Q: What does r²SCAN+rVV10 give for the band of the bend of OH bonded to two Hf (the 3rd highest in wavenumber of 6 such; 3 modes per cell) on amorphous HfO2 with 6.7 OH per nm² (1.2 nm² cell) (remark: such values missed their lab check in r2SCAN+rVV10; one small patch, and a learned potential made the glass)?
A: The harmonic wavenumber (intensity-weighted mean) is 801 cm-1 and the harmonic wavenumber with D in place of H is 604 cm-1.

Q: What does HSE06-D3(BJ) give for the band of the Si-O stretch of O bonded to Hf and Si (mixed with the Hf-O stretch of O bonded to Hf and Si; one mode per cell) at the reacting site before the step O-HfCl3* + H2O2 → O-HfCl2(OOH)* + HCl (earlier: HfCl4 binds at O-H and loses Cl as HCl) on (101)-oriented alpha-cristobalite SiO2 with 4.9 Q3 Si-OH surface sites per nm² (simulation cell of 1.6 nm²) (remark: such values missed their lab check in r2SCAN+rVV10)?
A: The harmonic wavenumber is 1039 cm-1.